Compound, Symmetry, Case, Functional, Remark, Result
BaNbS3, "Pm-3m, #221", -, PET-MAD-S 1.6 (machine-learned potential), -, volume 23.3 Å³ per atom
CoGa2, "Fddd, #70", -, PBEsol+DMFT, -, largest lasting moment of a d shell in the paramagnet 0.159 μB; largest instantaneous moment of a d shell 1.378 μB; mass enhancement of the quasiparticles 1.280
BaInAlO4, "I4mm, #107", -, SCAN+rVV10, -, mean electron mass 0.31 electron masses
C2H6N10O2, P-1, -, DD-RSH-CAM, -, calculated smallest direct gap 6.480 eV
C6H4S4, P21/c, -, HSE06+D3(BJ), doubtful, mean electron mass 1.31 electron masses
Ti6IrPt, "Pm-3, #200", -, GGA-PBEsol, -, volume 15.3 Å³ per atom
La4NbAs2Te, "P2/m, #10", -, HSE06 hybrid DFT, "doubtful: the run may have ended in a false, metastable or unconverged electronic or spin state", energy of formation -0.86 eV per atom
La2Cu2O5, "Pbam, #55", -1.6% biaxial strain in the (100) plane, HSE06 hybrid DFT, -, calculated band gap 0.00 eV
Cs2CeCl6, P-3m1, -, DD-r2SCANH, -, calculated smallest direct gap 5.106 eV
Rh3PtCu4, P2/m, -, BLYP, -, density of states within about 0.2 eV of the Fermi level 0.872 states/eV per atom
NbGe2, I4/mmm, -1.5% biaxial strain in the (001) plane, DFT-LDA, -, density of states within about 0.2 eV of the Fermi level 0.305 states/eV per atom; mean Fermi velocity 6.862 10⁵ m/s
Ba3ZrTi2O9, "Amm2, #38", +1% biaxial strain in the (001) plane, GGA-PBEsol, -, calculated smallest direct gap 2.168 eV
cubic antiperovskite Ca3GeO, Pm-3m, at 3 GPa, LAK, -, median energy of the optical transitions 2.381 eV
RuCo2NiGe2, "P3m1, #156", -, HSE06 hybrid DFT, -, net moment 0.72 μB per atom
CuAgGeS3, "Cm, #8", "-2.25% biaxial strain in the (001) plane, other dimensions held", HSEsol, -, calculated smallest direct gap 0.745 eV
HfZrO4, P-4m2, +1.2% biaxial strain in the (001) plane, HSE06@PBE, -, calculated band gap 6.07 eV